Compound; Space group; System; Functional; Remark; Result
amorphous TiO2 with 4.1 OH per nm²; -; reaction O-H* + MoO2Cl2 → O-MoOCl2(OH)*, 1.46 nm² cell, gas at 10 Pa; transition-state theory on optB88-vdW//r²SCAN+rVV10; "r2SCAN+rVV10 missed its lab check on sticking probabilities; a lower path may exist; one patch of a glass that a learned potential made; with estimated vibrations"; log k (base 10, k in s⁻¹) for the surface reaction from the adsorbed state at 250 °C 2.2
bare Cu(111); -; "reaction [C6H6N]* + Hf(OtBu)4 → OtBu* + [C6H6N]Hf(OtBu)3 (Hf(OtBu)4 = tetrakis(tert-butoxo)hafnium) at a full inhibitor layer of aniline (bound by aniline → C6H6N* + ½ H2; 5.4 per nm²), less one molecule per cell,, 1.48 nm² cell, gas at 10 Pa"; transition-state theory on rev-vdW-DF2//r²SCAN+rVV10; "not checked against measurements; a higher saddle may lie on the way; a surface atom is drawn up, over an unknown barrier; an inhibitor lifts off the surface, over an unknown barrier; an unconfirmed saddle; with estimated vibrations"; log k (base 10, k in s⁻¹) for the surface reaction from the adsorbed state at 250 °C -12.7
4H-SiC; P63mc; B on Si's site next to N on C's site, 4H polytype, charge 0, C3v symmetry, atom: the defect's B, with 3 C as neighbours; r2SCAN meta-GGA; -; "ωE (stiffest axis, all other atoms clamped) 735 cm^-1; middle principal Einstein frequency of the atom with the rest of the lattice held fixed 729 cm^-1; single-atom vibrational frequency in the softest direction with all other atoms frozen 512 cm^-1"
surface reaction HCHO_ads → HCO_ads + H_ads on CoSi(100), Co/Si termination; -; -; RPBE//rev-vdW-DF2; -; "intrinsic activation energy of the surface step, from the adsorbed reactant 0.45 eV; ETS relative to the gas-phase reactant -0.36 eV"
ReBr + O⁺ + 2e⁻ channel in the electron ionization of gas-phase ReOBr; -; -; r²SCAN-D4//ωB97X-D3(BJ); "not checked against measurements; includes a large, rough spin-orbit shift; a ground state's spin is unsure"; thermodynamic threshold (T = 0 K) 20.68 eV
gaseous GaF3(CO)⁺; -; doublet, in loosely held pieces, cation of: carbonyltrifluorogallium; ωB97X-D3(BJ); DFT may falsely share the charge between the ion's pieces; "vibrational zero-point energy 0.357 eV; minimum harmonic frequency ω_min 57 cm^-1; highest vibrational frequency in the harmonic approximation 2179 cm^-1"
Mg/Mg(0001), single adatom; -; -; RPBE; the same calculation in r2SCAN+rVV10 missed its lab check on barriers; surface migration energy by the hopping mechanism, easiest direction 0.016 eV
Sr3Ge2N2; No. 11; r2SCAN-relaxed structure, b < a < c; PBEsol + Boltzmann transport with a constant relaxation time; "the same calculation in r2SCAN missed its lab check on Hall coefficients for a constant mean free path; so anisotropic that a polycrystal's value can lie far from the mean; numerically unsure, as it hardly conducts in one direction"; ordinary Hall coefficient R0 in the weak-field limit at 295 K, averaged over directions (negative for electron-like carriers) 3.15 ×10⁻¹⁰ m³/C
TiCl4 adsorbed on bare IrO2(110); -; coverage 0.83 per nm², intact; rev-vdW-DF2; "the same calculation in r2SCAN+rVV10 missed its lab check; may include a relaxation of the slab itself; partly dissociated, with a bond stretched by over 18%; the thin slab distorts; at best metastable, as a reacted form is lower in r2SCAN+rVV10"; adsorption energy, negative when adsorption is favourable -1.94 eV
H atom transfer from adsorbed CH2OH to the Si-terminated (112) surface of tetragonal WSi2, leaving CHOH*; -; -; harmonic transition-state theory on rev-vdW-DF2; "this method missed its lab check on barriers; the surface itself rearranges"; log10 of the reverse reaction rate per site in s⁻¹ at unit coverages and 300 °C 1.1
a-Al2O3 with an OH site density of 7.2 sites/nm²; -; "MoO2Cl2 adsorbed on a full inhibitor layer of hexanethiol (bound by HexSH + OH* → C6H13S* + H2O; 4.5 per nm²), less one molecule per cell,, 1.11 nm² supercell, gas pressure 10 Pa"; transition-state theory on HSE06-D3(BJ)//r²SCAN+rVV10; "not checked against measurements; one patch of a glass that a learned potential made; the slab has a lower form; with estimated vibrations"; base-10 logarithm of the equilibrium fractional coverage of the intact adsorbate at 400 °C, without reactions -8.5
cleavage of chain-like *C6 into 2 *CCC on the Si-terminated (110) facet of Mo3Si; -; chain-C6: a chain of bare carbon atoms; r²SCAN+rVV10//rev-vdW-DF2; not checked against measurements; reaction energy for separately adsorbed reactants and products 0.73 eV